DFT results

With optB88-vdW//rev-vdW-DF2, we obtain for Rh(CH2CHCHCH2)Cp adsorbed on Rh(211) precovered with 11.2 H per nm² (simulation cell of 1.78 nm² in the surface plane) (remark: the same calculation in rev-vdW-DF2 missed its lab check on clean surfaces) a formation energy (against Rh(CH2CHCHCH2)Cp(g)) of -2.67 eV.
With transition-state theory on rev-vdW-DF2//r²SCAN+rVV10, we obtain for the reaction O-H* + Ru(dmpd)2 → O-Ru(dmpd)* + Hdmpd (Ru(dmpd)2 = bis(2,4-dimethylpentadienyl)ruthenium) on a-TiO2 slab with 4.1 surface OH per nm² (in-plane cell area 1.46 nm², pressure of the gas 10 Pa) (remark: this method missed its lab check on sticking probabilities; one patch of a glass that a learned potential made) an Arrhenius parameter E_a for the rate constant from the adsorbed state at 250 °C of 0.66 eV, a log10 of the rate constant from the adsorbed state in s⁻¹ at 250 °C of 5.5, a log10 of the back-reaction rate constant in s⁻¹ at 250 °C of 6.0 and a log10 of the gross forward rate per site in s⁻¹ at 250 °C, not corrected for the reverse reaction of 1.3.
With r²SCAN, we obtain for a Zn atom (bonded to 4 O; 3.71 Å from the defect) at an O vacancy holding one H (charge +1; as H on metal; the missing O was bonded to 1 In, 1 Ga and 2 Zn; nearest metals Ga at 1.7 Å, In at 2.2 Å, Zn at 2.9 Å, Zn at 3.0 Å and Zn at 3.0 Å) in amorphous indium gallium zinc oxide with an atomic ratio of In:Ga:Zn = 3:1:2 (remark: such values missed their lab check; a learned potential made the glass; includes a lasting rearrangement of the glass) a ⁶⁷Zn quadrupole coupling C_Q (eQV_zz/h) of -23.1 MHz and a quadrupole asymmetry parameter η of 0.86.
Calculations on a phosphorus atom occupying a nitrogen lattice site in wurtzite AlN (P63mc, #186) (charge q = 0, n_def = 1×10²⁰ cm⁻³) with PBEsol (partly with r²SCAN force constants) + T-matrix and Boltzmann transport (remark: the same calculation in r2SCAN missed its lab check) yield an avg. phonon-defect scattering rate (ΔIFC only, f = 2 THz) of 0.32 ns⁻¹, an avg. phonon-defect scattering rate (ΔIFC only, f = 3 THz) of 2.2 ns⁻¹, an avg. phonon-defect scattering rate (ΔIFC only, f = 4 THz) of 10 ns⁻¹, an avg. phonon-defect scattering rate (ΔIFC only, f = 6 THz) of 140 ns⁻¹, an avg. phonon-defect scattering rate (ΔIFC only, f = 8 THz) of 95 ns⁻¹ and an avg. phonon-defect scattering rate (ΔIFC only, f = 12 THz) of 62 ns⁻¹.
Calculations on gaseous CF3CF2CHF2 (name: 1,1,1,2,2,3,3-heptafluoropropane) with ωB97M-V//ωB97X-D3(BJ) (remark: the ion is at best metastable) yield a C 2p contribution to the orbital occupied by the extra electron in the strongly stretched anion of 50 %, a F 2p contribution to the orbital occupied by the extra electron in the strongly stretched anion of 39 %, a share of the extra electron's orbital in the much stretched anion that lies outside the free atoms' occupied shells of 5 % and a root-mean-square radius of the extra electron's orbital in the much stretched anion of 1.5 Å.
Calculations on ZrO2, tetragonal, S.G. P42/nmc, cation sites 3.12% Zn and 3.12% Mo (unstressed, disorder represented by a single Zr30ZnMoO64 quasirandom cell) with HSE06 (remark: the same calculation in r2SCAN+rVV10 missed its lab check) yield an average clamped static dielectric constant of 50.3, a lowest principal static κ at fixed strain of 19.6, an intermediate principal static dielectric constant (strain-clamped) of 59.5 and a greatest principal value of the static relative permittivity tensor at zero strain change of 71.9.
With HSE06-D3(BJ)//r²SCAN+rVV10 with a CCSD(T) cluster correction, we obtain for the etch step (*O)Si(CH3)3 + HF(g) + NH3(g) → *OH + NH3(g) + SiF(CH3)3(g) (HF breaking the last Si-O back bond, with NH3 as the proton's relay) on (101) surface of α-cristobalite SiO2 with a single-silanol density of 4.9 nm⁻² (periodic slab with a lateral area of 1.63 nm²) (remark: not checked against measurements; other bonds change too) an energy of the separated products relative to the separated reactants of 0.05 eV, an energy change on forming the adsorbed products from the separated reactants of -1.05 eV and a total desorption energy of the two gaseous products of 1.10 eV.
With rev-vdW-DF2, we obtain for CH(ads) on Co(0001) (simulation cell of 0.85 nm² in the surface plane) a work function Φ at 18.8 nm⁻² of 3.35 eV and a Bader net charge per adsorbed species (mean) at 18.8/nm² of -0.33 e.
Calculations on Ni(CH2CHCH2)Cp adsorbed on Al/Ni-terminated NiAl(110) with detailed balance with unit sticking on optB88-vdW//rev-vdW-DF2 (remark: the same calculation in rev-vdW-DF2 missed its lab check on binding energies) yield a log10(k_des/s⁻¹) at 200 °C of 9.9, a log10(k_des/s⁻¹) at 300 °C of 11.0 and a log10(k_des/s⁻¹) at 400 °C of 11.7.
Calculations on a wurtzite-phase Al0.67Sc0.33N (0001) layer between two grounded Al-terminated RhAl (001) contacts (8-cation-plane alloy film, zigzag-chain minority-cation order, CsCl-type RhAl strained to match, abrupt contacts, single-domain state) with TASK on r²SCAN+rVV10 geometries (remark: not checked against measurements; the electrode is strained by up to 5.3%) yield an out-of-plane internal field E_int in the film (positive if parallel to the polarization) of 7.3 MV/cm.
Calculations on a surface Ru atom (bonded to 6 Al and 4 Ru, and to N of the adsorbate; 0.2 Å above the adsorbate-free surface's top heavy atom; one of 2 alike) beside intact adsorbed SiMe2(NMe2)2 on bare RuAl(110) (coverage 1.00 per nm²) with r²SCAN+rVV10 yield a minimum Ru–Al bond length of 2.58 angstrom, a largest bond length d(Ru–Al) of 2.69 angstrom, a smallest bond length d(Ru–Ru) of 2.97 angstrom, a largest bonded Ru–Ru distance of 3.11 angstrom and a surface–adsorbate Ru–N bond length of 2.35 angstrom.
With r²SCAN + Landauer transport, we obtain for W at the Σ11 (113) symmetric tilt boundary about [1-10] in fcc Cu (substituted for Cu, areal solute concentration 1.18 atoms/nm²) (remark: this method missed its lab check on pure metals' clean boundaries; may not be converged) a solute-induced increase in specific grain boundary resistance of 0.395 fΩ m², a resistance–area product (RA) of 0.460 fΩ m², a 1 − T̄ (T̄ = mean electron transmission probability) of 34.3 % and an area-normalised Landauer conductance, G/A of 0.7458 ×10¹⁵ S/m².